Within r²SCAN+rVV10, C4H4O4N2 (P2_1/c) is found to have a mean Bader atomic volume of carbon of 10.2 Å³, a mean Bader atomic volume of hydrogen of 4.8 Å³, a mean Bader atomic volume of oxygen of 15.9 Å³ and a mean Bader atomic volume of nitrogen of 7.2 Å³.
Within r2SCAN, ruthenium monoboride (P6_3/mmc) is found to have a mean Bader atomic volume of ruthenium of 13.0 Å³ and a mean Bader atomic volume of boron of 7.3 Å³.
Within r²SCAN+U+rVV10, Cs3CoCl5 (I4/mcm) is found to have a mean Bader atomic volume of cesium of 37.4 Å³, a mean Bader atomic volume of cobalt of 12.7 Å³ and a mean Bader atomic volume of chlorine of 34.6 Å³.
CrFe4Ga (Imma) was studied in r2SCAN, where its mean Bader atomic volume of chromium equals 11.4 Å³, its mean Bader atomic volume of iron equals 12.2 Å³ and its mean Bader atomic volume of gallium equals 13.6 Å³.
Tl3Sc3US8 (R-3m) was studied in r²SCAN+rVV10, where its mean Bader atomic volume of thallium equals 29.6 Å³, its mean Bader atomic volume of scandium equals 10.2 Å³, its mean Bader atomic volume of uranium equals 19.0 Å³ and its mean Bader atomic volume of sulfur equals 28.8 Å³.
Within r2SCAN, ErBiGeO5 (Pbca) is found to have a mean Bader atomic volume of erbium of 12.6 Å³, a mean Bader atomic volume of bismuth of 20.1 Å³, a mean Bader atomic volume of germanium of 7.7 Å³ and a mean Bader atomic volume of oxygen of 14.1 Å³.
RbHg2Cl5 (P2_1/m) was studied in r²SCAN+rVV10, where its mean Bader atomic volume of rubidium equals 29.4 Å³, its mean Bader atomic volume of mercury equals 23.2 Å³ and its mean Bader atomic volume of chlorine equals 30.4 Å³.
Within r²SCAN+rVV10, Rb4YNp3S8 (R-3m) is found to have a mean Bader atomic volume of rubidium of 27.6 Å³, a mean Bader atomic volume of yttrium of 14.9 Å³, a mean Bader atomic volume of neptunium of 21.4 Å³ and a mean Bader atomic volume of sulfur of 32.7 Å³.
Within r2SCAN, ScAu2Si (Cmcm) is found to have a mean Bader atomic volume of scandium of 11.2 Å³, a mean Bader atomic volume of gold of 22.4 Å³ and a mean Bader atomic volume of silicon of 14.1 Å³.
Within r2SCAN, GaHfS (P4/nmm) is found to have a mean Bader atomic volume of gallium of 18.1 Å³, a mean Bader atomic volume of hafnium of 13.5 Å³ and a mean Bader atomic volume of sulfur of 20.6 Å³.
iron(II) perrhenate (C2/m) was studied in r²SCAN+U+rVV10, where its mean Bader atomic volume of iron equals 9.2 Å³, its mean Bader atomic volume of rhenium equals 11.3 Å³ and its mean Bader atomic volume of oxygen equals 15.9 Å³.
LaCoZn (C2/m) was studied in r2SCAN, where its mean Bader atomic volume of lanthanum equals 24.1 Å³, its mean Bader atomic volume of cobalt equals 17.1 Å³ and its mean Bader atomic volume of zinc equals 21.0 Å³.